Computed values

When AgIn2BiI6 [R3, no. 146] is calculated with PBEsol, the directionally averaged hole effective mass (harmonic mean) is 1.006 mₑ, the Hill-averaged shear modulus G_H is 3.84 GPa, the E_Hill is 10.88 GPa, the elastic modulus C11 is 28.39 GPa and the elastic modulus C12 is 22.77 GPa.
We ran OFR2 on Au2AlGaS4 [I-4] and found that its directionally averaged hole effective mass (harmonic mean) is 0.322 mₑ.
When Cs3ClBr2 [P-3m1, no. 164] is calculated with LDA (remark: doubtful), the directionally averaged hole effective mass (harmonic mean) is 2.017 mₑ.
When Cs3Na3P2 [R-3m, no. 166] is calculated with BLYP (remark: doubtful), the directionally averaged hole effective mass (harmonic mean) is 2.089 mₑ.
We ran r2SCAN+rVV10 on AlInGaBAs4 [Pm, no. 6] (remark: doubtful) and found that its directionally averaged hole effective mass (harmonic mean) is 0.153 mₑ.
When Cd4ZnSeTe4 [R3m, no. 160] is calculated with PBEsol, the directionally averaged hole effective mass (harmonic mean) is 0.137 mₑ, the Hill-averaged shear modulus G_H is 15.60 GPa, the E_Hill is 41.87 GPa, the elastic modulus C11 is 68.32 GPa and the elastic modulus C12 is 32.91 GPa.
We ran PBEsol on MgHg2Zn3S6 [P3m1, no. 156] and found that its directionally averaged hole effective mass (harmonic mean) is 0.391 mₑ, its Hill-averaged shear modulus G_H is 22.36 GPa, its E_Hill is 60.29 GPa, its elastic modulus C11 is 93.96 GPa and its elastic modulus C12 is 51.36 GPa.
When KCl2F [P4/mmm, no. 123] is calculated with LDA, the directionally averaged hole effective mass (harmonic mean) is 1.786 mₑ, the elastic modulus C11 is 46.03 GPa, the elastic modulus C12 is 18.84 GPa, the elastic modulus C13 is 7.83 GPa and the elastic modulus C33 is 127.7 GPa.
We ran LMBJ on Pd3PtAg2S6 [P-3m1] (remark: doubtful) and found that its directionally averaged hole effective mass (harmonic mean) is 1.707 mₑ.
We ran r2SCAN+D3(BJ) on Bi4Sb2S3 [P-3m1, no. 164] and found that its directionally averaged hole effective mass (harmonic mean) is 0.212 mₑ.
When In4NPAs2 [I-4, no. 82] is calculated with TASK, the directionally averaged hole effective mass (harmonic mean) is 0.081 mₑ.
We ran v2-sregTM on ZnTa2N4 [Fd-3m] and found that its directionally averaged hole effective mass (harmonic mean) is 0.284 mₑ.
We ran r2SCAN on CdZnAl3InO8 [Cm, no. 8] (remark: doubtful) and found that its directionally averaged hole effective mass (harmonic mean) is 1.568 mₑ.
When BaInAlTe4 [P4/nbm] is calculated with PBEsol, the directionally averaged hole effective mass (harmonic mean) is 0.735 mₑ, the Hill-averaged shear modulus G_H is 12.47 GPa, the E_Hill is 31.64 GPa, the elastic modulus C11 is 36.64 GPa and the elastic modulus C12 is 14.43 GPa.
We ran r2SCAN-L on ZrTiBr8 [P2, no. 3] (remark: doubtful) and found that its directionally averaged hole effective mass (harmonic mean) is 2.313 mₑ.
We ran PBEsol on Ga7PAs6 [I-4m2, no. 119] and found that its directionally averaged hole effective mass (harmonic mean) is 0.089 mₑ.
We ran MS-PBEl on CdGaSbS [R3m, no. 160] and found that its directionally averaged hole effective mass (harmonic mean) is 0.088 mₑ.
We ran r2SCAN on Ge5S2Se2Te [R3m, no. 160] and found that its directionally averaged hole effective mass (harmonic mean) is 0.465 mₑ.
When Zn3Ga2O6 [R3m, no. 160] is calculated with LDA, the directionally averaged hole effective mass (harmonic mean) is 0.942 mₑ.
When ScTaO4 (scandium tantalate) [Cmmm, no. 65] is calculated with LDA, the directionally averaged hole effective mass (harmonic mean) is 2.039 mₑ, the Hill-averaged shear modulus G_H is 98.64 GPa, the E_Hill is 257.3 GPa, the polycrystalline Poisson's ratio ν (Hill average) is 0.304 and the longitudinal sound velocity v_l (polycrystalline) is 7.112 km s⁻¹.
We ran r2SCAN on Ca2SnTe3 [Immm] and found that its directionally averaged hole effective mass (harmonic mean) is 0.305 mₑ.
We ran HSE12 on Sc2GeO5 [Cmc2_1, no. 36] (remark: doubtful) and found that its directionally averaged hole effective mass (harmonic mean) is 1.665 mₑ.
We ran r2SCAN on CaB2TiO6 [R-3c] and found that its directionally averaged hole effective mass (harmonic mean) is 2.104 mₑ.
We ran LDA on AuGeAs [R3m, no. 160] and found that its directionally averaged hole effective mass (harmonic mean) is 0.197 mₑ.